First-principles data

Calculations on P_Si at the Si core of the basal-plane 90° Shockley partial dislocation in hexagonal SiC (space group P6_3mc) (4H polytype, Burgers vector 1/3⟨1-100⟩, line along ⟨11-20⟩, glide plane (0001), core structure: glide set, with the single-period reconstruction, one defect per 12.3 Å of line) with DFT (r2SCAN) yield a distance from P to its nearest atom (at the core, charge +1) of 1.80 Å, a Löwdin charge of P (at the core, charge +1) of 0.90 e, a distance of its best site from the core's centre (charge +1) of 1.3 Å and an excess Voronoi volume of its best site in the clean core (charge +1) of 10.5 %.